Calculations on the initial uptake of bis(cyclopentadienyl)dimethylhafnium after the inhibitor bis(dimethylamino)dimethylsilane (100 Pa; a full layer wherever it stays) on bare W(110) versus amorphous SiO2 with 4.1 OH per nm² (precursor at 10 Pa) with transition-state theory on r2SCAN+rVV10 (no better than guessing on published processes) (remark: this method missed its lab check on sticking probabilities; first steps on ideal surfaces, not a film's selectivity; one patch of a glass that a learned potential made; the limits are for a further step that takes 1 s or no time; the slab has a lower form; this approach missed its lab check on selectivity; uptake on SiO2 is rough; uptake on W(110) is rough) yield a lower bound on the uptake rate on W(110) relative to that on SiO2 at 150 °C, as log10 of -13.5, a lower bound on the uptake rate on W(110) relative to that on SiO2 at 250 °C, as log10 of -13.6, a lower bound on the uptake rate on W(110) relative to that on SiO2 at 350 °C, as log10 of -13.7, an upper bound for the uptake rate on W(110) relative to that on SiO2, as log10, at 150 °C of -7.2, an upper bound for the uptake rate on W(110) relative to that on SiO2, as log10, at 250 °C of -6.1 and an upper bound for the uptake rate on W(110) relative to that on SiO2, as log10, at 350 °C of -5.4.